monoclinic NaSbSe₂ [C2/c, No. 15] by r²SCAN+rVV10 → hole mass in the heaviest direction 0.81 mₑ, holes' distance to the next band at their edge 0.75 eV, electrons' least distance to the next band, among the states near their edge 0.00 eV, holes' least distance to the next band, among the states near their edge 0.69 eV, greatest mass of either carrier in any direction 4.46 mₑ